First-principles data

Within LAK with a full core hole on r2SCAN geometries, an O atom (neighbours Ga at 1.81 Å (which has 4 O), Zn at 1.93 Å (4 O), Zn at 2.01 Å (4 O)) in amorphous Ga-Zn oxide (Ga:Zn = 2:1) (defect-free, quenched sample 4, 1 eV broadening, energy scale calibrated to ZnO's measured peak) (remark: such values missed their lab check; a learned potential made the glass) is found to have a rising-edge energy at 0.25 Mb in the O K-edge absorption spectrum of 532.01 eV, a centre of gravity of the oxygen K-edge X-ray absorption spectrum over 528–548 eV of 538.42 eV, an E_peak (O K-edge XAS, peak 1 of 2) of 533.6 eV and an energy position of oxygen K-edge XANES peak 2 of 2 of 537.7 eV.
Within LAK with a full core hole on r2SCAN geometries, an O atom (neighbours Zn at 2.00 Å (which has 4 O), In at 2.18 Å (6 O), In at 2.22 Å (6 O), In at 2.25 Å (5 O)) in amorphous indium gallium zinc oxide with an atomic ratio of In:Ga:Zn = 5:1:3 (pristine, quenched model 5, 1 eV broadening, energies calibrated against the measured ZnO peak) (remark: such values missed their lab check; a learned potential made the glass) is found to have a rising-edge energy at 0.25 Mb in the O K-edge absorption spectrum of 531.26 eV, a centre of gravity of the oxygen K-edge X-ray absorption spectrum over 528–548 eV of 538.29 eV, an E_peak (O K-edge XAS, peak 1 of 2) of 532.7 eV and an energy position of oxygen K-edge XANES peak 2 of 2 of 538.0 eV.
An O atom (neighbours Ga at 1.85 Å (which has 4 O), Ga at 1.89 Å (5 O), Ga at 2.06 Å (6 O)) in Ga-Zn-O in the amorphous phase (Ga:Zn at. ratio 5:1) (pristine, quenched model 6, 1 eV broadening, energies calibrated against the measured ZnO peak) was studied in r2SCAN with half a core hole (remark: such values missed their lab check; a learned potential made the glass), where its rising-edge energy at 0.25 Mb in the O K-edge absorption spectrum equals 532.60 eV, its centre of gravity of the oxygen K-edge X-ray absorption spectrum over 528–548 eV equals 539.03 eV, its E_peak (O K-edge XAS, peak 1 of 4) equals 535.3 eV, its energy position of oxygen K-edge XANES peak 2 of 4 equals 538.0 eV, its oxygen K-edge NEXAFS peak position (3rd peak out of 4) equals 541.0 eV and its O K-edge XAS peak position (4th of 4 peaks) equals 543.2 eV.
An O atom (neighbours Ga at 1.78 Å (which has 5 O), Ga at 1.78 Å (4 O); 3.88 Å from the defect) at an O vacancy (charge 0; the missing O was bonded to 2 In and 2 Ga; nearest metals Ga at 1.0 Å, Ga at 2.2 Å, In at 2.2 Å, In at 2.8 Å and Ga at 3.2 Å) in In-Ga-O in the amorphous phase (In:Ga at. ratio 1:5) (broadening width 1 eV, energies corrected to reproduce the experimental peak in ZnO) was studied in r2SCAN with a full core hole (remark: such values missed their lab check; a learned potential made the glass), where its rising-edge energy at 0.25 Mb in the O K-edge absorption spectrum equals 531.66 eV, its centre of gravity of the oxygen K-edge X-ray absorption spectrum over 528–548 eV equals 538.48 eV, its E_peak (O K-edge XAS, peak 1 of 3) equals 533.4 eV, its energy position of oxygen K-edge XANES peak 2 of 3 equals 537.7 eV and its oxygen K-edge NEXAFS peak position (3rd peak out of 3) equals 544.7 eV.
An O atom (neighbours Ga at 1.84 Å (which has 4 O), Ga at 1.86 Å (4 O), Ga at 1.98 Å (3 O); 2.16 Å from the defect) at an O vacancy (charge 0; the missing O was bonded to 3 Ga; nearest metals Ga at 1.4 Å, Ga at 1.6 Å, Ga at 2.3 Å, Ga at 3.1 Å and Ga at 3.6 Å) in amorphous Ga2O3 (1 eV broadening, energy scale calibrated to ZnO's measured peak) was studied in r2SCAN with half a core hole (remark: such values missed their lab check; a learned potential made the glass), where its rising-edge energy at 0.25 Mb in the O K-edge absorption spectrum equals 532.78 eV, its centre of gravity of the oxygen K-edge X-ray absorption spectrum over 528–548 eV equals 539.16 eV, its E_peak (O K-edge XAS, peak 1 of 3) equals 534.8 eV, its energy position of oxygen K-edge XANES peak 2 of 3 equals 538.1 eV and its oxygen K-edge NEXAFS peak position (3rd peak out of 3) equals 542.4 eV.
An O atom (neighbours Ga at 1.83 Å (which has 4 O), Zn at 1.88 Å (3 O), Zn at 1.95 Å (4 O)) in Ga-Zn-O in the amorphous phase (Ga:Zn at. ratio 1:1) (pristine, quenched model 3, 1 eV broadening, energies calibrated against the measured ZnO peak) was studied in r2SCAN with half a core hole (remark: such values missed their lab check; a learned potential made the glass), where its rising-edge energy at 0.25 Mb in the O K-edge absorption spectrum equals 532.16 eV, its centre of gravity of the oxygen K-edge X-ray absorption spectrum over 528–548 eV equals 539.17 eV and its position of the only O K-edge absorption peak equals 537.5 eV.
An O atom (neighbours Ga at 1.86 Å (which has 4 O), Ga at 1.87 Å (4 O), In at 2.10 Å (4 O)) in In-Ga-O in the amorphous phase (In:Ga at. ratio 1:2) (pristine, quenched model 7, 1 eV broadening, energies calibrated against the measured ZnO peak) was studied in r2SCAN with a full core hole (remark: such values missed their lab check; a learned potential made the glass), where its rising-edge energy at 0.25 Mb in the O K-edge absorption spectrum equals 532.22 eV, its centre of gravity of the oxygen K-edge X-ray absorption spectrum over 528–548 eV equals 538.26 eV, its E_peak (O K-edge XAS, peak 1 of 3) equals 535.5 eV, its energy position of oxygen K-edge XANES peak 2 of 3 equals 538.0 eV and its oxygen K-edge NEXAFS peak position (3rd peak out of 3) equals 541.2 eV.
Within r2SCAN with half a core hole, an O atom (neighbours Ga at 1.82 Å (which has 4 O), Ga at 1.83 Å (4 O), Zn at 2.00 Å (4 O)) in InGaZnO4 (amorphous, quench rate = 3 K/ps) (pristine, quenched model 7, 1 eV broadening, energies calibrated against the measured ZnO peak) (remark: such values missed their lab check; a learned potential made the glass) is found to have a rising-edge energy at 0.25 Mb in the O K-edge absorption spectrum of 532.62 eV, a centre of gravity of the oxygen K-edge X-ray absorption spectrum over 528–548 eV of 539.36 eV, an E_peak (O K-edge XAS, peak 1 of 2) of 535.6 eV and an energy position of oxygen K-edge XANES peak 2 of 2 of 537.9 eV.
Within r2SCAN with half a core hole, an O atom (of a hydroxyl; neighbours In at 2.22 Å (which has 5 O), Ga at 2.22 Å (6 O), In at 2.43 Å (6 O); H at 0.971 Å; 0.97 Å from the defect) at interstitial H (charge +1; as a hydroxyl; nearest metals In at 2.6 Å, Ga at 2.6 Å, In at 2.7 Å, In at 2.8 Å and In at 3.5 Å) in In-Ga-O in the amorphous phase (In:Ga at. ratio 2:1) (broadening width 1 eV, energies corrected to reproduce the experimental peak in ZnO) (remark: such values missed their lab check; a learned potential made the glass) is found to have a rising-edge energy at 0.25 Mb in the O K-edge absorption spectrum of 533.28 eV, a centre of gravity of the oxygen K-edge X-ray absorption spectrum over 528–548 eV of 539.60 eV and a position of the only O K-edge absorption peak of 536.3 eV.
Within r2SCAN with a full core hole, an O atom (neighbours Zn at 1.96 Å (which has 4 O), In at 2.12 Å (5 O), In at 2.20 Å (6 O), In at 2.24 Å (5 O)) in amorphous In-Ga-Zn oxide (In:Ga:Zn = 4:1:1) (defect-free, quenched sample 5, rearranged to a lower form, 1 eV broadening, energy scale calibrated to ZnO's measured peak) (remark: such values missed their lab check; a learned potential made the glass) is found to have a rising-edge energy at 0.25 Mb in the O K-edge absorption spectrum of 531.98 eV, a centre of gravity of the oxygen K-edge X-ray absorption spectrum over 528–548 eV of 538.28 eV, an E_peak (O K-edge XAS, peak 1 of 2) of 533.5 eV and an energy position of oxygen K-edge XANES peak 2 of 2 of 537.8 eV.
An O atom (neighbours Zn at 2.04 Å (which has 4 O), In at 2.06 Å (4 O), In at 2.13 Å (4 O); 1.87 Å from the defect) at an O vacancy (charge +2; the missing O was bonded to 4 In; nearest metals In at 2.1 Å, In at 2.2 Å, In at 2.4 Å, In at 2.8 Å and Zn at 3.0 Å) in In-Zn-O in the amorphous phase (In:Zn at. ratio 1:2) (broadening width 1 eV, energies corrected to reproduce the experimental peak in ZnO) was studied in r2SCAN with half a core hole (remark: such values missed their lab check; a learned potential made the glass; includes a lasting rearrangement of the glass), where its rising-edge energy at 0.25 Mb in the O K-edge absorption spectrum equals 530.88 eV, its centre of gravity of the oxygen K-edge X-ray absorption spectrum over 528–548 eV equals 538.32 eV, its E_peak (O K-edge XAS, peak 1 of 2) equals 532.4 eV and its energy position of oxygen K-edge XANES peak 2 of 2 equals 537.3 eV.
An O atom (neighbours Ga at 1.86 Å (which has 4 O), Ga at 1.90 Å (4 O), Ga at 2.03 Å (5 O); 2.52 Å from the defect) at an O vacancy (charge +2; the missing O was bonded to 1 In and 2 Ga; nearest metals Ga at 2.6 Å, In at 2.6 Å, Ga at 2.8 Å, Ga at 3.0 Å and Ga at 3.2 Å) in amorphous indium gallium zinc oxide with an atomic ratio of In:Ga:Zn = 1:4:1 (broadening width 1 eV, energies corrected to reproduce the experimental peak in ZnO) was studied in r2SCAN with a full core hole (remark: such values missed their lab check; a learned potential made the glass), where its rising-edge energy at 0.25 Mb in the O K-edge absorption spectrum equals 532.71 eV, its centre of gravity of the oxygen K-edge X-ray absorption spectrum over 528–548 eV equals 538.56 eV, its E_peak (O K-edge XAS, peak 1 of 2) equals 535.0 eV and its energy position of oxygen K-edge XANES peak 2 of 2 equals 537.9 eV.